## SiCl2 adsorbed on the Mo (110) facet
detailed balance with unit sticking on RPBE//rev-vdW-DF2 results
remark: the same calculation in rev-vdW-DF2 missed its lab check on binding energies
log10 of the desorption rate constant in s⁻¹ (200 °C): -4.8
log10 of the desorption rate constant in s⁻¹ (300 °C): -1.1
log10 of the desorption rate constant in s⁻¹ (400 °C): 1.5

## Ir [Fm-3m], in compression along [100], other stresses relaxed
DFT-r2SCAN results
strain energy (at 0.8% compressive strain): 1.4 meV/atom
strain energy (at 2% compressive strain): 8.9 meV/atom
strain energy (at 4% compressive strain): 36.8 meV/atom
strain energy (at 6% compressive strain): 84.2 meV/atom
strain energy (at 8% compressive strain): 150.9 meV/atom

## non-crystalline In–Ga–Zn oxide with [In]:[Ga]:[Zn] = 4:1:1, O atom (bonded to 2 In and 1 Ga; 3.51 Å from the defect) at interstitial H (charge -1; as a hydroxyl; nearest metals In at 2.4 Å, Zn at 2.5 Å, In at 2.5 Å, In at 2.8 Å and In at 2.9 Å)
DFT-r2SCAN results
remark: such values missed their lab check; a learned potential made the glass; metals trap two of the electrons, and in HSE06 such forms are almost never as stable as charge +1; includes a lasting rearrangement of the glass
quadrupole coupling C_Q of ¹⁷O: 5.66 MHz
field-gradient asymmetry η: 0.22

## alpha-aluminum(III) oxide [R-3c, No. 167], pair made of a C dopant on an Al site and an O self-interstitial, charge -3, C1 symmetry
RPBE at r2SCAN's lattice results
mean distance from C to 2 O neighbours (for the defect's C): 1.266 Å
bond length O-C (the shortest at the defect): 1.252 Å

## wurtzite gallium mononitride, pair made of a B dopant on a Ga site and a N self-interstitial, charge 0, spin 1/2, about Cs symmetry, nucleus: Ga with 4 N at 1.91 to 2.01 Å, 2.41 Å from the atom with the most spin, mean of 2 alike
DD-PBE0 on HSE06 geometries results
remark: the isotropic part lacks core polarization
isotropic ⁶⁹Ga hyperfine coupling a: 69.6 MHz
axial ⁶⁹Ga hyperfine coupling b (A∥ = a + 2b): 8.27 MHz

## H diffusion toward the bulk at the Pd(111) surface, 1.7 H atoms/nm², from its most stable site up to 2.15 Å deep to that 2.15 to 4.3 Å deep
r2SCAN+rVV10 on rescaled rev-vdW-DF2 geometries results
overall barrier (without zero-point energy): 0.33 eV

## Ru (0001), bare, (cyclopentadienyl)tris(dimethylamido)hafnium adsorbed on a full inhibitor layer of CF3COOH (bound by CF3COOH → C2O2F3* + ½ H2; 6.3 per nm²), 1.57 nm² cell
r2SCAN+rVV10 results
remark: not checked against measurements; the adsorbed precursor is ionized, so this holds only at about one per cell
molecular adsorption energy (negative if bound): -0.90 eV

## alpha-quartz SiO2 [P3221], C on O's site, charge +1, spin 1/2, about C1 symmetry, nucleus: Si with 4 O at 1.59 to 1.67 Å, 2.84 Å from the atom with the most spin
DFT-HSE06 results
remark: this charge is never the stable one
net spin on the atom (in its Voronoi cell): 0.008 electrons
net p spin on the atom (in its PAW sphere): 0.001 electrons
net d spin on the atom (in its PAW sphere): 0.004 electrons

## gaseous Hf(CH2SiH2CH2SiH2Cl)Cp2Cl
ωB97X-D3(BJ) results
dipole moment: 4.91 D

## amorphous InGaZnO4 (cooled at 3 K/ps), O atom (neighbours Ga at 1.80 Å (which has 4 O), Zn at 1.96 Å (4 O), In at 2.16 Å (5 O)), defect-free, quenched sample 1, 1 eV broadening, energy scale calibrated to ZnO's measured peak
LAK with a full core hole on r2SCAN geometries results
remark: such values missed their lab check; a learned potential made the glass
onset of the O K-edge absorption (where the cross-section reaches 0.25 Mb): 531.68 eV
centroid of the O K-edge absorption (over 528 to 548 eV): 538.61 eV
peak energy of the O K-edge absorption (1st of 6 peaks): 533.2 eV
peak energy of the O K-edge absorption (2nd of 6 peaks): 534.9 eV
peak energy of the O K-edge absorption (3rd of 6 peaks): 537.2 eV
peak energy of the O K-edge absorption (4th of 6 peaks): 543.5 eV

## a-HfO2 with an OH site density of 6.7 sites/nm², reaction O-H* + MoF6 → O-MoF5* + HF (with that O pulled off the surface), 1.19 nm² cell
r2SCAN+rVV10 results
remark: one patch of a glass that a learned potential made; other bonds change too
H-F distance at the transition state (a bond that the reaction forms): 1.02 Å
Mo-O distance at the transition state (a bond that the reaction forms): 1.71 Å
O-H distance at the transition state (a bond that the reaction breaks): 1.39 Å
lower bound on the transition state's imaginary frequency: 86 cm-1

## Pd2Si (dipalladium silicide) [P-62m, No. 189], Si on the Pd site, site of multiplicity 3 and symmetry m2m, lowest such form found
PBEsol + dilute-defect thermodynamics results
remark: not checked against measurements; the crystal distorts easily, so it may depend on the cell
effective (Arrhenius) formation energy at 300 °C (stoichiometric crystal): 2.10 eV
effective (Arrhenius) formation energy at 300 °C (0.2 at.% excess Pd): 3.87 eV
effective (Arrhenius) formation energy at 300 °C (0.2 at.% excess Si): 0.90 eV

## interstitial H in amorphous In2O3, 180-atom sample no. 3
HSE06 (relaxed in HSE06) + transition-state theory with r2SCAN prefactors results
remark: a learned potential made the glass; the activation energy is too high, to judge by measurements
log10 of the defect's diffusivity in cm²/s (charge +1, at 100 °C): -18.5
log10 of the defect's diffusivity in cm²/s (charge +1, at 200 °C): -15.0
log10 of the defect's diffusivity in cm²/s (charge +1, at 300 °C): -12.6
log10 of the defect's diffusivity in cm²/s (charge +1, at 400 °C): -11.0

## hydrolysis of the In–P bond in the InP cluster model InCl2(H2O)-PH2 by H2O in aqueous solution, 3 further explicit waters, in pure water, hydrolysis
ωB97M-V/SMD//B3LYP-D4 results
remark: this method missed its lab check; the metal has fewer neighbors than in many solids, so may react far more easily than its film; the metal may hold too few waters; ωB97M-V's barriers on metals are below measured ones
Gibbs energy barrier at 25 °C (largest rise from the reactants or any minimum reached first): 85.8 kJ/mol
log10 of the Eyring rate per bond in s⁻¹ (25 °C, in pure water): -2.2

## freestanding (101)-oriented rutile TiO2 (P42/mnm) film 6 cation layers thick, 2×1 cell, with 5 H2O taken up on each face per 50 Å² cell
r2SCAN+rVV10 results
remark: not checked against measurements; some molecules are loosely bound and turn easily; sensitive to the arrangement of H
mean bond length in cation layer 1 (counted from the face with the higher vacuum level): 1.932 Å
mean bond length in cation layer 2 (counted from the face with the higher vacuum level): 1.951 Å
mean bond length in cation layer 3 (counted from the face with the higher vacuum level): 1.952 Å
mean bond length in cation layer 4 (counted from the face with the higher vacuum level): 1.953 Å
mean bond length in cation layer 5 (counted from the face with the higher vacuum level): 1.950 Å
mean bond length in cation layer 6 (counted from the face with the higher vacuum level): 1.934 Å

## GaSb (gallium(III) antimonide) [F-43m, No. 216], Frank partial bounding an extrinsic stacking fault, Burgers vector 1/3⟨111⟩, line along ⟨110⟩, fault plane (111), lowest core structure found, dipole array with cores 22 Å apart
DFT-r2SCAN results
remark: not checked against measurements; the cell has little or no gap, so it may not be converged
shortest Ga-Sb bond (at the Sb core): 2.56 Å
longest Ga-Sb bond (at the Sb core): 3.18 Å
shortest Sb-Sb bond (at the Sb core): 2.90 Å
longest Sb-Sb bond (at the Sb core): 2.99 Å

## gaseous Zn(GeH3)Cl, name: chloro(germyl)zinc
ωB97X-D3(BJ) results
zero-point energy: 0.674 eV
lowest harmonic wavenumber: 81 cm-1
highest harmonic wavenumber: 2175 cm-1

## a-GaZnO (Ga:Zn = 2:1), O atom (bonded to 2 Ga and 1 Zn; to 2 Ga and 2 Zn without the defect; 2.88 Å from the defect) at an O vacancy holding one H (charge +1; as H on metal; the missing O was bonded to 2 Ga and 1 Zn; nearest metals Ga at 1.8 Å, Zn at 2.2 Å, Ga at 2.8 Å, Ga at 3.1 Å and Ga at 3.3 Å)
LAK on r2SCAN geometries results
remark: such values missed their lab check; a learned potential made the glass
quadrupole coupling C_Q of ¹⁷O: 4.00 MHz

## Si(100)-(2×1), with one H on each dimer atom, Cl atom (bonded to Ta; Cl-Ta 2.25 Å) of intact adsorbed TaCl5, coverage 0.85 per nm²
PBEsol ΔSCF on r2SCAN+rVV10 geometries results
remark: not checked against measurements
core-level Cl 2p3/2 binding-energy shift (relative to Cl bonded to Ta in gaseous TaCl5, 2.27 Å from its heavy neighbour): -1.73 eV

## isolated Al⁰–Ru⁰ atom pair, lowest electronic state found, the interaction energy over the bare nuclei's repulsion
scalar-relativistic r2SCAN results
remark: not checked against measurements
screening function (1.1 Å apart): 0.00789
screening function (1.2 Å apart): 0.00536
screening function (1.3 Å apart): 0.00360
screening function (1.4 Å apart): 0.00229
screening function (1.5 Å apart): 0.00136
screening function (1.6 Å apart): 0.000690

## VOCl3 + SiH3 → VOCl2 + SiH3Cl (abstraction, gas phase)
ωB97X-D3(BJ) results
V-Cl distance (reacting bond in the first reactant): 2.12 Å
V-Cl Mayer bond order (reacting bond in the first reactant): 1.12
Hirshfeld charge on the V in the first reactant: 0.45 e

## diamond-cubic Ge [Fd-3m], C on Ge's site next to interstitial O, at the measured lattice, charge 0
DFT-r2SCAN results
Bader charge of Ge (one atom 1.3 Å from the defect's centre): 0.91 e
Bader charge of Ge (mean over 2 atoms 2.4 Å from the defect's centre): 0.35 e
Bader charge of Ge (one atom 3.2 Å from the defect's centre): 0.56 e
Bader charge of Ge (one atom 3.3 Å from the defect's centre): 0.35 e
Bader charge of Ge (one atom 3.4 Å from the defect's centre, the lower in value of 2 sorts there): -0.03 e
Bader charge of Ge (one atom 3.4 Å from the defect's centre, the higher in value of 2 sorts there): 0.03 e

## gas-phase dissociation Al(nPr)Cl → AlCl + nPr
PBE0-D3(BJ)//ωB97X-D3(BJ) results
remark: not checked against measurements
bond dissociation energy at 0 K: 1.37 eV

## the gas-phase dissociative ionization e⁻ + SiCl2(py) → SiCl2 + pyridine⁺ + 2 e⁻, py: pyridine
B2GP-PLYP-D3(BJ)//ωB97X-D3(BJ) results
remark: not checked against measurements
thermochemical threshold energy at 0 K: 10.21 eV